At the LDA on r2SCAN+rVV10 geometries level, a free-standing (010) film of 5 cation layers cut from non-polar orthorhombic (Pbcn) ZrO2 (indexed on a 5.0 × 5.6 × 5.2 Å cell, bare) (remark: not checked against measurements; the Pbcn crystal isn't quite a minimum; it may have no barrier to the lower form; only metastable) shows a surface energy (mean of both faces) of 2.64 J/m², an energy relative to the bulk monoclinic (P21/c) phase of 1055.6 meV per cation and a magnitude of the difference between its faces' vacuum levels of 0.03 eV. According to LAK on r2SCAN geometries, an O atom (bonded to 3 In; 3.63 Å from the defect) at an O vacancy (charge 0; the missing O was bonded to 3 In and 1 Ga; nearest metals In at 1.6 Å, In at 2.2 Å, In at 2.5 Å, Ga at 2.6 Å and Zn at 3.4 Å) in amorphous InGaZnO4 of low density (4.75 g/cm³) (remark: such values missed their lab check; a learned potential made the glass) has a quadrupole coupling C_Q of ¹⁷O of 3.73 MHz.